hydroxylated (0001) surface of wurtzite ZnO with 5.6 bridging OH groups per nm², reaction O-H* + Ru(EtCp)2 → O-Ru(EtCp)* + EtCpH (Ru(EtCp)2 = bis(ethylcyclopentadienyl)ruthenium) at a full inhibitor layer of (dimethylamino)trimethylsilane (bound by SiMe3(NMe2) + H* → SiC3H9* + C2H7N; 2.8 per nm²), less one molecule per cell,, surface cell area 1.44 nm², p = 10 Pa
functional: transition-state theory on rev-vdW-DF2//r2SCAN+rVV10
remark: not checked against measurements; an unconfirmed saddle; the polar slab has an unscreened field; the separated products may be too high; with estimated vibrations
log10 of the net rate per site in s⁻¹ at 150 °C, ignoring competing reactions: -19.9
log10 of the net rate per site in s⁻¹ at 250 °C, ignoring competing reactions: -16.4
log10 of the net rate per site in s⁻¹ at 350 °C, ignoring competing reactions: -14.0

bare ruthenium(0001), reaction [C8H18O3P]H* + Hf(NMe2)4 → [C8H18O3P]Hf(NMe2)3* + HNMe2 (Hf(NMe2)4 = tetrakis(dimethylamido)hafnium) at a full inhibitor layer of octylphosphonic acid (bound by OctPO3H2 → PC8H18O3* + ½ H2; 5.7 per nm²), surface cell area 1.57 nm², p = 10 Pa
functional: transition-state theory on r2SCAN+rVV10
remark: not checked against measurements; a lower path may exist; an inhibitor lifts off the surface, over an unknown barrier; from a constrained structure, not a true saddle; the final products' energy is unknown; with estimated vibrations
log10 of the net rate per site in s⁻¹ at 150 °C, ignoring competing reactions: -107.3
log10 of the net rate per site in s⁻¹ at 250 °C, ignoring competing reactions: -88.0
log10 of the net rate per site in s⁻¹ at 350 °C, ignoring competing reactions: -75.0

bare tungsten(110), reaction Hf(OiPr)4 → C12H27HfO4* + H* (by C-H scission; Hf(OiPr)4 = tetraisopropoxohafnium) at a full inhibitor layer of butanethiol (bound by BuSH → C4H9S* + ½ H2; 6.1 per nm²), surface cell area 1.48 nm², p = 10 Pa
functional: transition-state theory on r2SCAN+rVV10
remark: not checked against measurements; from a constrained structure, not a true saddle; the final products' energy is unknown; the inhibitors move aside, over an unknown barrier; with estimated vibrations
log10 of the net rate per site in s⁻¹ at 150 °C, ignoring competing reactions: -48.9
log10 of the net rate per site in s⁻¹ at 250 °C, ignoring competing reactions: -40.8
log10 of the net rate per site in s⁻¹ at 350 °C, ignoring competing reactions: -35.2

clean distorted cubic-phase TaN(100), reaction MoO2Cl2 → MoO2Cl* + Cl* at a full inhibitor layer of pyridine (bound by pyridine → C5H4N* + ½ H2; 5.2 per nm²), surface cell area 1.54 nm², p = 10 Pa
functional: transition-state theory on optB88-vdW//r2SCAN+rVV10
remark: not checked against measurements; the adsorbed precursor is ionized, so this holds only at about one per cell; the ideal slab's distortion is peculiar to this cell; the product can fall back, so it assumes a further step that takes 1 s; the reference layer relaxed to a lower form; with estimated vibrations
log10 of the net rate per site in s⁻¹ at 250 °C, ignoring competing reactions: -19.8
log10 of the net rate per site in s⁻¹ at 400 °C, ignoring competing reactions: -18.4
log10 of the net rate per site in s⁻¹ at 550 °C, ignoring competing reactions: -17.8

bare molybdenum(110), reaction InCp → C5H4In* + H* (by C-H scission; InCp = (cyclopentadienyl)indium) at a full inhibitor layer of butanethiol (bound by BuSH → C4H9S* + ½ H2; 5.9 per nm²), less one molecule per cell,, surface cell area 1.54 nm², p = 10 Pa
functional: transition-state theory on r2SCAN+rVV10
remark: not checked against measurements; assumes that the H is carried off; from a constrained structure, not a true saddle; the top may be a constrained point on the way into the layer; with estimated vibrations
log10 of the net rate per site in s⁻¹ at 150 °C, ignoring competing reactions: -4.2
log10 of the net rate per site in s⁻¹ at 250 °C, ignoring competing reactions: -3.4
log10 of the net rate per site in s⁻¹ at 350 °C, ignoring competing reactions: -2.8

a-SiO2 with a surface OH coverage of 4.1 per nm², reaction O-H* + Co(iPr-amd)2 → O-Co(iPr-amd)* + HiPr-amd (Co(iPr-amd)2 = bis(N,N'-diisopropylacetamidinato)cobalt) at a full inhibitor layer of (dimethylamino)trimethylsilane (bound by SiMe3(NMe2) + H* → SiC3H9* + C2H7N; 2.8 per nm²), surface cell area 1.45 nm², p = 10 Pa
functional: transition-state theory on r2SCAN+rVV10
remark: not checked against measurements; a higher saddle may lie on the way; from a constrained structure, not a true saddle; one patch of a glass that a learned potential made; the slab has a lower form; the true top may be higher; with estimated vibrations
log10 of the net rate per site in s⁻¹ at 150 °C, ignoring competing reactions: -28.4
log10 of the net rate per site in s⁻¹ at 250 °C, ignoring competing reactions: -24.3
log10 of the net rate per site in s⁻¹ at 350 °C, ignoring competing reactions: -21.5

amorphous HfO2 with 6.7 OH per nm², reaction O-H* + HfCp(OMe)3 → O-Hf(OMe)3* + CpH (HfCp(OMe)3 = (cyclopentadienyl)trimethoxohafnium) at a full inhibitor layer of aniline (bound by aniline + OH* → C6H6N* + H2O; 4.2 per nm²), 1.19 nm² cell, gas at 10 Pa
functional: transition-state theory on rev-vdW-DF2//r2SCAN+rVV10
remark: not checked against measurements; from a constrained structure, not a true saddle; one patch of a glass that a learned potential made; the final products' energy is unknown; with estimated vibrations
log10 of the net rate per site in s⁻¹ at 150 °C, ignoring competing reactions: -44.6
log10 of the net rate per site in s⁻¹ at 250 °C, ignoring competing reactions: -37.5
log10 of the net rate per site in s⁻¹ at 350 °C, ignoring competing reactions: -32.6

rutile SnO2(110), hydroxylated (terminal OH: 4.7 nm⁻², bridging OH: 4.7 nm⁻²), reaction O-H* + RuCp2 → O-Ru(C5H5)* + CpH (RuCp2 = bis(cyclopentadienyl)ruthenium), surface cell area 1.29 nm², p = 10 Pa
functional: transition-state theory on HSE06-D3(BJ)//r2SCAN+rVV10
remark: r2SCAN+rVV10 missed its lab check on sticking probabilities; an electron probably moves on adsorption; other bonds change too; sensitive to the slab's thickness
log10 of the net rate per site in s⁻¹ at 150 °C, ignoring competing reactions: -17.7
log10 of the net rate per site in s⁻¹ at 250 °C, ignoring competing reactions: -13.4
log10 of the net rate per site in s⁻¹ at 350 °C, ignoring competing reactions: -10.6
log10 of the net rate per site in s⁻¹ at 450 °C, ignoring competing reactions: -8.7

TiN(111) fully covered by F atoms sitting where the next N layer would be, reaction F* + HfCp(NMe2)3 → NMe2* + Hf(C5H5)F(NMe2)2 (HfCp(NMe2)3 = (cyclopentadienyl)tris(dimethylamido)hafnium), surface cell area 0.93 nm², p = 10 Pa
functional: transition-state theory on optB88-vdW//r2SCAN+rVV10
remark: r2SCAN+rVV10 missed its lab check on sticking probabilities; a lower path may exist; a structure isn't fully relaxed; crowded by its periodic images
log10 of the net rate per site in s⁻¹ at 150 °C, ignoring competing reactions: -26.3
log10 of the net rate per site in s⁻¹ at 250 °C, ignoring competing reactions: -22.4
log10 of the net rate per site in s⁻¹ at 350 °C, ignoring competing reactions: -19.7
log10 of the net rate per site in s⁻¹ at 450 °C, ignoring competing reactions: -17.7

a-Al2O3 surface covered with fluorine at 7.2 atoms/nm², reaction [C6H6N]H* + Ru(EtCp)2 → [C6H6N]Ru(EtCp)* + EtCpH (Ru(EtCp)2 = bis(ethylcyclopentadienyl)ruthenium) at a full inhibitor layer of aniline (bound by aniline → aniline*; 0.9 per nm²), surface cell area 1.11 nm², p = 10 Pa
functional: transition-state theory on r2SCAN+rVV10
remark: not checked against measurements; an unconfirmed saddle; one patch of a glass that a learned potential made; the separated products may be too high; the slab has a lower form; with estimated vibrations
log10 of the net rate per site in s⁻¹ at 150 °C, ignoring competing reactions: -16.0
log10 of the net rate per site in s⁻¹ at 250 °C, ignoring competing reactions: -12.6
log10 of the net rate per site in s⁻¹ at 350 °C, ignoring competing reactions: -10.6

bare copper(111), reaction HfCp(NMe2)3 → Hf(C5H5)(NMe2)2* + NMe2* (HfCp(NMe2)3 = (cyclopentadienyl)tris(dimethylamido)hafnium) at a full inhibitor layer of isopropanol (bound by iPrOH → C3H7O* + ½ H2; 3.4 per nm²), surface cell area 1.48 nm², p = 10 Pa
functional: transition-state theory on rev-vdW-DF2//r2SCAN+rVV10
remark: not checked against measurements; the inhibitors move aside, over an unknown barrier; the product can fall back, so it assumes a further step that takes 1 s; with estimated vibrations
log10 of the net rate per site in s⁻¹ at 150 °C, ignoring competing reactions: -36.6
log10 of the net rate per site in s⁻¹ at 250 °C, ignoring competing reactions: -32.9
log10 of the net rate per site in s⁻¹ at 350 °C, ignoring competing reactions: -30.4

amorphous WO3 with 4.1 OH per nm² (a model of tungsten's native oxide), reaction C6H11* + H2 → C6H12 + H* at a full inhibitor layer of 3-hexyne (bound by hexyne + H* → C6H11*; 2.7 per nm²), 1.46 nm² cell, gas at 10 Pa
functional: transition-state theory on HSE06-D3(BJ)//r2SCAN+rVV10
remark: r2SCAN+rVV10 missed its lab check on layers' densities and losses; an approximate top, which may be no true saddle; one patch of a glass that a learned potential made; the loss may only thin the layer; with estimated vibrations
log10 of the net rate per site in s⁻¹ at 150 °C, ignoring competing reactions: -28.8
log10 of the net rate per site in s⁻¹ at 250 °C, ignoring competing reactions: -22.6
log10 of the net rate per site in s⁻¹ at 350 °C, ignoring competing reactions: -18.4
log10 of the net rate per site in s⁻¹ at 450 °C, ignoring competing reactions: -15.3

Si(100)-(2×1), with one H on each dimer atom, carrying the product of Si-H* + Ru(tmm)(CO)3 → Si-Ru(CO)3(tmm·H)*, reaction Ru(CO)3(tmm·H)* + H2 → RuH(CO)3* + tmm·H2, surface cell area 1.18 nm², p = 10 Pa
functional: transition-state theory on HSE06-D3(BJ)//r2SCAN+rVV10
remark: not checked against measurements; the precursor's own reaction is doubtful
log10 of the net rate per site in s⁻¹ at 150 °C, ignoring competing reactions: -10.9
log10 of the net rate per site in s⁻¹ at 250 °C, ignoring competing reactions: -8.2
log10 of the net rate per site in s⁻¹ at 350 °C, ignoring competing reactions: -6.3
log10 of the net rate per site in s⁻¹ at 450 °C, ignoring competing reactions: -4.9

clean (001) surface of C54-TiSi2, reaction C4H9S* → C4H9* + S* at a full inhibitor layer of butanethiol (bound by BuSH → C4H9S* + H*; 5.1 per nm²), lateral cell area: 1.57 nm²
functional: transition-state theory on optB88-vdW//r2SCAN+rVV10
remark: r2SCAN+rVV10 missed its lab check on layers' densities and losses; the loss may only thin the layer; the product can fall back, so it assumes a further step that takes 1 s; the products may lie far above their lowest places; the slab has a lower form; with estimated vibrations
log10 of the net rate per site in s⁻¹ at 150 °C, ignoring competing reactions: -5.4
log10 of the net rate per site in s⁻¹ at 250 °C, ignoring competing reactions: -4.3
log10 of the net rate per site in s⁻¹ at 350 °C, ignoring competing reactions: -3.6
log10 of the net rate per site in s⁻¹ at 450 °C, ignoring competing reactions: -3.1

model native oxide of Mo: a-MoO3, 4.1 OH nm⁻², reaction MoCl5 → MoCl4* + Cl* at a full inhibitor layer of acetic acid (bound by AcOH + OH* → C2H3O2* + H2O; 4.1 per nm²), surface cell area 1.46 nm², p = 10 Pa
functional: transition-state theory on HSE06-D3(BJ)//r2SCAN+rVV10
remark: not checked against measurements; a product has no bond to the surface, and might desorb; a structure isn't fully relaxed; from a constrained structure, not a true saddle; its electronic state is in doubt; may be too low, as electrons probably enter the slab's coarsely sampled conduction band; one patch of a glass that a learned potential made; the product can fall back, so it assumes a further step that takes 1 s; the reference layer relaxed to a lower form; the top may be a constrained point on the way into the layer; with estimated vibrations
log10 of the net rate per site in s⁻¹ at 250 °C, ignoring competing reactions: -1.4
log10 of the net rate per site in s⁻¹ at 400 °C, ignoring competing reactions: -4.1
log10 of the net rate per site in s⁻¹ at 550 °C, ignoring competing reactions: -5.8